Simulation summary

1. one adsorbed Au atom on a (110)-oriented Cu substrate compressed by 3% along both in-plane directions: DFT (PBEsol) (remark: not checked against measurements) adatom migration barrier for hopping in the most favorable direction 0.421 eV, hopping barrier in the direction with the second-lowest diffusion barrier 1.016 eV, surface exchange barrier 0.250 eV
2. a single Y adatom on bare AlN(10-10): HSE06//r²SCAN+rVV10 (remark: the same calculation in r2SCAN+rVV10 missed its lab check on barriers) adatom migration barrier for hopping in the most favorable direction 0.673 eV, hopping barrier in the direction with the second-lowest diffusion barrier 2.577 eV
3. a single Cl adatom on bare θ-TaN(0001), ending in Ta: r²SCAN+rVV10 (remark: this method missed its lab check on barriers; the program warned about an electronic state; the slab's magnetism may be an artefact) adatom migration barrier for hopping in the most favorable direction 0.500 eV
4. single Co atom adsorbed on TiN(111) with a monolayer of NH in the positions the next N layer would occupy: RPBE (remark: the same calculation in r2SCAN+rVV10 missed its lab check on barriers; the adatom is metastable, as it's lower once it enters or rearranges the surface; it may sink or react before it hops; it has partly or wholly broken a bond of the surface; an idealized termination) adatom migration barrier for hopping in the most favorable direction 0.735 eV
5. individual Ti atom on the (100) surface of Pt: DFT (PBEsol) (remark: the same calculation in r2SCAN+rVV10 missed its lab check on barriers; the adatom is metastable, as it's lower once it enters or rearranges the surface) adatom migration barrier for hopping in the most favorable direction 1.373 eV, surface exchange barrier 0.634 eV
6. one Ru adatom on 0.25 ML I/Co(0001): RPBE (remark: not checked against measurements; the search for paths was incomplete; the added element's arrangement is assumed) adatom migration barrier for hopping in the most favorable direction 0.384 eV, hopping barrier in the direction with the second-lowest diffusion barrier 0.393 eV
7. single Ru adatom on bare rutile TiO2(110): DFT (PBEsol) (remark: the same calculation in r2SCAN+rVV10 missed its lab check on barriers; the adatom is metastable, as it's lower once it enters or rearranges the surface; assumes that the spin changes freely along the path; depends on the slab's thickness) adatom migration barrier for hopping in the most favorable direction 0.353 eV
8. a single Pd adatom on Ti(0001): DFT (PBEsol) (remark: the same calculation in r2SCAN+rVV10 missed its lab check on barriers; the program warned about an electronic state) adatom migration barrier for hopping in the most favorable direction 0.218 eV
9. Ga adatom on single-layer 1T-ZrS2: r²SCAN+rVV10 (remark: this method missed its lab check on barriers; may depend on the cell and k-mesh) adatom migration barrier for hopping in the most favorable direction 0.143 eV
10. individual S atom on the (111) surface of Pd: DFT (PBEsol) (remark: the same calculation in r2SCAN+rVV10 missed its lab check on barriers) adatom migration barrier for hopping in the most favorable direction 0.394 eV
11. single adsorbed gold atom on (110)-oriented molybdenum strained 3% in biaxial tension: r²SCAN+rVV10 (remark: not checked against measurements) adatom migration barrier for hopping in the most favorable direction 0.228 eV
12. lone V ad-atom on Ir(100): DFT (PBEsol) (remark: the same calculation in r2SCAN+rVV10 missed its lab check on barriers) adatom migration barrier for hopping in the most favorable direction 1.088 eV, surface exchange barrier 1.356 eV
13. single Cu adatom on a pseudomorphic Cu bilayer on the W(110) surface: r²SCAN+rVV10 (remark: not checked against measurements; the search for paths was incomplete; a lower route may have been missed; it may sink or react before it hops; a saddle lies slightly off the traced path; the adatom is partly embedded, or the surface buckles under it; the added element's arrangement is assumed) adatom migration barrier for hopping in the most favorable direction 0.330 eV
14. a single V adatom on Ni(100): RPBE (remark: the same calculation in r2SCAN+rVV10 missed its lab check on barriers; functionals disagree on its spin) adatom migration barrier for hopping in the most favorable direction 0.663 eV, surface exchange barrier 0.750 eV
15. a single Cu adatom on Ag(111) under 3% of biaxial tension: RPBE (remark: not checked against measurements) adatom migration barrier for hopping in the most favorable direction 0.072 eV
16. individual F atom on the (0001) surface of Re: r²SCAN+rVV10 (remark: this method missed its lab check on barriers; a lower route may have been missed) adatom migration barrier for hopping in the most favorable direction 0.312 eV